{"formula": "Cs2Zn3N2Te", "sg": "No. 191", "xc": "mBJ", "theoretical energy band gap [eV]": 1.88}
{"formula": "Pd2Ge", "sg": "No. 62", "case": "on the lattice of Ni2Ge", "xc": "DFT-PBE", "theoretical energy band gap [eV]": 0.00}